First-principles data

compound  space group  case  theory  remark  result
the reaction O2* → 2 O* on Rh(211) precovered with 1.7 (MeCp) per nm²  -  1.78 nm² cell  RPBE//rev-vdW-DF2  the layer rearranges into a lower form than its reference; it may split as it lands; the layer has a lower arrangement that the search missed; counts from the reactant's rearranged layer; the top may be too high, as its layer is in a higher form than the reactant's  activation barrier relative to the adsorbed reactant 0.26 eV
rutile GeO2  P42/mnm  Zn on Ge's site, charge +1, spin 3/2, about C2h symmetry, nucleus: O with 3 Ge at 1.89 to 1.90 Å, 2.62 Å from the atom with the most spin, mean of 4 alike  PBEsol on HSE06 geometries  another electronic state than HSE06's; not a gapped ground state in this method  ¹⁷O A_iso -0.20 MHz; uniaxial hyperfine constant b of the oxygen-17 nucleus (A∥ = a + 2b) -2.16 MHz; oxygen-17 quadrupole coupling constant (QCC) 6.98 MHz; Voronoi spin population of the atom 0.043 electrons
the gas-phase silylation NbH3Cp2 + SiH4 → NbH2(SiH3)Cp2 + H2  -  -  ωB97X-D3(BJ)  -  interatomic distance R(Nb-Si) of the newly created bond in the first product 2.55 Å; Mayer bond order of the first product's new niobium–silicon bond 0.87; Hirshfeld atomic charge of niobium in product 1 0.39 e; second-product H–H separation for the newly formed bond 0.76 Å; H–H Mayer bond order (newly formed bond, second product) 1.00
amorphous phase of In-Ga-Zn-O with 4:1:1 cation stoichiometry  -  O atom (bonded to 2 In, 1 Ga and 1 Zn at 1.89 to 2.23 Å), quenched sample no. 7, free of defects  LAK on r2SCAN geometries  such values missed their lab check; a learned potential made the glass  electric quadrupole coupling constant C_Q of the O-17 nucleus -1.77 MHz
GaAl3P4  P-43m  Fe on Al's site, an ordered alloy  r²SCAN  -  net atomic charge of Fe from Bader analysis, defect charge state 0 0.95 e; net atomic charge of Fe from Bader analysis, defect charge state -1 0.81 e
elementary step MoO2I2* → MoOI2* + O* on O-covered Mo(110) with 10.7 preadsorbed O atoms per nm²  -  1.12 nm² surface supercell  RPBE//rev-vdW-DF2  the layer has a lower arrangement that the search missed; the barrier may be far too high, as the path may not begin at the reactant's lowest pose; the layer rearranges into a higher form than its reference, and a lower one may exist  transition-state energy relative to the gas-phase reactant -0.46 eV; transition-state energy relative to that on the clean surface, both referenced to the gas phase 3.17 eV
cubic CdTe  No. 216  compressed along the [100] axis, cell otherwise free to relax  r²SCAN  -  transverse strain along [010] at 0.8% compressive strain 0.3 %; transverse strain along [010] at 2% compressive strain 0.8 %; transverse strain along [010] at 4% compressive strain 1.7 %; transverse strain along [010] at 6% compressive strain 2.5 %; transverse strain along [010] at 8% compressive strain 3.4 %; transverse strain along [010] at 10% compressive strain 4.2 %
Zn on Hf's site near the interface of amorphous HfO2 on amorphous InGaZn4O7  -  1.0 Å into the amorphous HfO2 from interface 2, at a site bonded to 7 O, Fermi level at the VBM of amorphous InGaZn4O7, against hcp Zn and hcp Hf  r²SCAN  one site in one model; not converged with the cell's size; not checked against measurements  formation energy for a defect charge of -2 11.22 eV